Formula & System & Functional & Remark & Result \\
\hline
α-cristobalite SiO2(101) with 4.9 single silanols per nm² & reaction O-H* + SiMe3(OEt) → O-SiMe3* + EtOH (first ligand exchange), 1.63 nm² cell & r2SCAN+rVV10 & this method missed its lab check on barriers & surface reaction barrier from the adsorbed reactant, E_act 1.27 eV; E_TS relative to separated reactants 0.40 eV; energy barrier of the reverse surface reaction, from adsorbed products 1.71 eV; overall barrier height, largest energy difference between any state and a later, higher one, counting desorption 1.27 eV \\
Si(110):H with one Si–H bond per top-layer atom & reaction Si-H* + PH2(tBu) → Si-PH(tBu)* + H2 (PH2(tBu) = (tert-butyl)phosphine), A = 1.25 nm² per cell & ωB97M-V//r2SCAN+rVV10 & r2SCAN+rVV10 missed its lab check on barriers & E_TS − E_IS, with the adsorbed state as initial state (IS) 2.36 eV; E_TS relative to the separated reactants 1.99 eV \\